At the r2SCAN+rVV10 level, CaLa2InN in P4/mmm shows an atomic volume of 25.8 Å3/atom.
At the r2SCAN+U level, CaMg14CoO16 in Pmmm shows a Bader partial charge averaged over Ca sites of 1.47 e, a Bader partial charge averaged over Mg sites of 1.74 e, a Bader partial charge averaged over Co sites of 1.32 e and a Bader partial charge averaged over O sites of -1.70 e.
At the r2SCAN meta-GGA level, tin-119 Mössbauer spectra of La2Ga3Sn3 in Pmmm shows a mean IS (vs. CaSnO3 or SnO2) of 2.29 mm/s.
According to r2SCAN+rVV10, Cs3In2I5Br2 in I4/mmm has a L* of 39, an a* of -7, a b* value of -2 and a CIE 1976 a,b chroma of 7.
At the r2SCAN meta-GGA level, CmPtAs in P-6m2 shows a heat of formation with spin-orbit effects included of -1.234 eV/atom and a total DOS at the Fermi energy calculated with SOC of 0.27 per eV per atom.
According to r2SCAN meta-GGA, RbPbBiO3 in P21/m has an atomic volume of 20.6 Å3/atom.
At the r2SCAN meta-GGA level, Ti5Sb3 in Pnma shows a Ti-3d N(E_F) per eV per Ti atom of 1.00, a Sb-5s N(E_F) per eV per Sb atom of 0.008 and a Sb-5p N(E_F) per eV per Sb atom of 0.10.
According to r2SCAN meta-GGA, ruthenium-99 Mössbauer spectra of manganese(II) hexacyanoruthenate(II) in P-31m has a ruthenium isomer shift referenced to metallic ruthenium of 0.01 mm/s, a Ru Mössbauer quadrupole coupling constant e²qQ of -0.23 mm/s, a Ru-site V_zz of -2.93 ×10²¹ V/m² and a Ru quadrupolar asymmetry parameter η_Q of 0.00.
At the r2SCAN meta-GGA level, Mn2CoSi in Pmmm shows an elastic constant C11 of 177 GPa, an elastic constant C12 of 120 GPa, an elastic constant C13 of 75.9 GPa, an elastic constant C22 of 289 GPa, an elastic constant C23 of 30.4 GPa and an elastic constant C33 of 273 GPa.
According to r2SCAN+U, double perovskite Ca2CrTaO6 has an average electron effective mass of 0.93 mₑ.
According to HSE06 hybrid DFT, Ca2MgTaO6 in P21/c has a computed band gap of 0.28 eV.
At the r2SCAN with spin–orbit coupling level, Cs(UO2)2(C2O4)2(OH)·H2O in P21/m shows a spin splitting ΔE_VB of 0.00 meV, a spin-splitting parameter α of the valence band of 0.00 eV Å, a CB spin splitting of 0.00 meV and a conduction-band spin-splitting coefficient α of 0.00 eV Å.
According to r2SCAN meta-GGA, Sr2AgIn4Ga3 in P-4m2 has an average atomic basin volume of strontium from Bader analysis of 21.0 Å³, an average atomic basin volume of silver from Bader analysis of 25.0 Å³, an average atomic basin volume of indium from Bader analysis of 26.9 Å³ and an average atomic basin volume of gallium from Bader analysis of 24.6 Å³.
At the r2SCAN meta-GGA level, Hf5FeRu4 in P4/mmm shows a slope of ln(magnetic moment) vs. ln(volume) of 2.83 and a bulk modulus (K) of 199 GPa.
According to r2SCAN meta-GGA, InNbTeO5(TeO3) in Pca21 has an E above hull of 0.0 meV/atom, an E_coh of 4.80 eV/atom, a ρ_calc of 6.10 g/cm^3 and a heat of formation with spin-orbit effects included of -1.780 eV/atom.
According to r2SCAN meta-GGA, BaSrCu2As4 in Amm2 has an As 4p PDOS per atom integrated over occupied states of 4.0 and a barycentre of the filled part of the As 4p band referenced to the Fermi energy of -3.08 eV.